## MoCS [Cmc2_1]
LDA results
theoretical VBM–CBM gap: 0.00 eV

## Ta6Nb5(001) [C2/m], slab thickness = 6.2 Å
r2SCAN results
theoretical VBM–CBM gap: 0.00 eV

## LaSbO4 [C2/c]
HSE06 results
theoretical VBM–CBM gap: 4.19 eV

## MgCdZnSe3 [Imm2], (010) surface, 8.3 Å film
HSE06 results
theoretical VBM–CBM gap: 2.77 eV

## V4MoMn5 [P4/mmm]
PBEsol results
theoretical VBM–CBM gap: 0.00 eV

## Ba4Bi2S [I4/mmm]
DD-r2SCANH results
theoretical VBM–CBM gap: 1.32 eV

## Mn2AuN(11-20) [R-3m], slab thickness = 7.2 Å
HSE06 results
theoretical VBM–CBM gap: 0.00 eV

## La3Pt2NiSn3, (10-10) film, about 13 Å thick (on the ordered crystal's own axes), with Lu for the outermost La
HISS results
theoretical VBM–CBM gap: 0.00 eV

## Sc4Au2CuGa(11-20) [R-3m], slab thickness = 9.4 Å
HSE06 results
theoretical VBM–CBM gap: 0.00 eV

## SrPtAl2(11-20) [R-3m], slab thickness = 6.5 Å
HSE06 results
theoretical VBM–CBM gap: 0.00 eV

## Na2LiPSe4(100) [I-4], slab thickness = 14.2 Å
HISS results
theoretical VBM–CBM gap: 2.92 eV

## Sc3Se, (001) film, about 8 Å thick, with In for the outermost Sc
HSE06 results
theoretical VBM–CBM gap: 0.00 eV